Simulation summary

With DFT (r2SCAN), we obtain for InIr$_2$Y$_2$ (P4/mbm, tetragonal) a calculated density of 10.48 g/cc, a formation energy with respect to competing phases of 95 meV atom⁻¹, a cohesive energy E$_c$ of 5.73 eV/atom and a D(E$_F$) of 0.52 per eV per atom. Calculations on RaSnO3 (R-3m) with DFT (r2SCAN) yield a calculated density of 8.14 g/cc, a formation energy with respect to competing phases of 57 meV atom⁻¹ and a cohesive energy E$_c$ of 4.96 eV/atom.